Calculated properties

manganese cobalt boride MnCoB (Ima2) / GGA-PBEsol (remark: doubtful: the cell and its end members may not have kept one structure) / ΔH_mix relative to Mn2B (I4/mcm) and Co2B (I4/mcm): 40.08 meV/atom